{"formula": "amorphous InGaZnO4 (cooled at 3 K/ps)", "case": "O atom (bonded to 1 Ga and 2 Zn; 3.39 Å from the defect) at an O vacancy holding two H (charge 0; as two H on metals; the missing O was bonded to 3 Ga; nearest metals Ga at 1.6 Å, Ga at 2.1 Å, Ga at 2.8 Å, Ga at 2.9 Å and Zn at 3.3 Å)", "xc": "LAK on r²SCAN geometries", "remark": "such values missed their lab check; a learned potential made the glass; includes a lasting rearrangement of the glass", "¹⁷O quadrupolar coupling constant C_Q [MHz]": -4.15}
{"formula": "amorphous In-Ga-Zn oxide (In:Ga:Zn = 2:2:1)", "case": "O atom (bonded to 1 In and 3 Ga; to 1 In and 2 Ga without the defect; 3.47 Å from the defect) at interstitial H (charge -1; as a hydroxyl; nearest metals Zn at 2.5 Å, Ga at 2.5 Å, In at 2.7 Å, Ga at 2.8 Å and Ga at 2.8 Å)", "xc": "HSE06 on r²SCAN geometries", "remark": "such values missed their lab check; a learned potential made the glass; metals trap two of the electrons, and in HSE06 such forms are almost never as stable as charge +1", "¹⁷O quadrupolar coupling constant C_Q [MHz]": -2.24}
{"formula": "In-Ga-Zn oxide (amorphous, 1:3:2 metal atomic ratio)", "case": "O atom (bonded to 3 Ga; 2.70 Å from the defect) at interstitial H (charge +1; as a hydroxyl; nearest metals Ga at 2.5 Å, Zn at 2.7 Å, In at 2.8 Å, Ga at 3.4 Å and Ga at 3.4 Å)", "xc": "r²SCAN", "remark": "such values missed their lab check; a learned potential made the glass", "¹⁷O quadrupolar coupling constant C_Q [MHz]": 6.15, "EFG asymmetry parameter η": 0.26}
{"formula": "non-crystalline In-Ga oxide of metal composition In:Ga = 1:1", "case": "O atom (bonded to 1 In and 2 Ga at 1.86 to 2.17 Å), undefected host, quenched structure no. 4", "xc": "r²SCAN", "remark": "such values missed their lab check; a learned potential made the glass", "¹⁷O quadrupolar coupling constant C_Q [MHz]": 4.04, "EFG asymmetry parameter η": 0.31}
{"formula": "In-Ga-Zn oxide (amorphous, 4:2:3 metal atomic ratio)", "case": "O atom (bonded to 2 In, 1 Ga and 1 Zn; 2.53 Å from the defect) at interstitial H (charge -1; as H on metal; nearest metals Zn at 1.7 Å, In at 2.0 Å, Ga at 2.5 Å, Zn at 3.0 Å and In at 3.1 Å)", "xc": "r²SCAN", "remark": "such values missed their lab check; a learned potential made the glass; usually not the lowest form at this charge; includes a lasting rearrangement of the glass", "¹⁷O quadrupolar coupling constant C_Q [MHz]": 3.08, "EFG asymmetry parameter η": 0.72}
{"formula": "amorphous In-Ga-Zn oxide (In:Ga:Zn = 2:1:1)", "case": "O atom (bonded to 1 In, 1 Ga and 1 Zn at 1.82 to 2.08 Å) (the higher in coupling of 2 such), defect-free, quenched sample 2", "xc": "r²SCAN", "remark": "such values missed their lab check; a learned potential made the glass", "¹⁷O quadrupolar coupling constant C_Q [MHz]": 4.64, "EFG asymmetry parameter η": 0.18}
{"formula": "non-crystalline In-Ga oxide of metal composition In:Ga = 1:5", "case": "O atom (bonded to 1 In and 2 Ga at 1.84 to 2.12 Å), undefected host, quenched structure no. 1", "xc": "r²SCAN with semicore states", "remark": "such values missed their lab check; a learned potential made the glass", "¹⁷O quadrupolar coupling constant C_Q [MHz]": 6.85}
{"formula": "amorphous In-Ga-Zn oxide (In:Ga:Zn = 3:2:1)", "case": "O atom (bonded to 2 In, 1 Ga and 1 Zn; to 1 In, 1 Ga and 1 Zn without the defect; 3.49 Å from the defect) at interstitial H (charge +1; as a hydroxyl; nearest metals Ga at 2.4 Å, Ga at 2.7 Å, In at 2.8 Å, Ga at 3.1 Å and Ga at 3.4 Å)", "xc": "r²SCAN", "remark": "such values missed their lab check; a learned potential made the glass", "¹⁷O quadrupolar coupling constant C_Q [MHz]": -3.18, "EFG asymmetry parameter η": 0.87}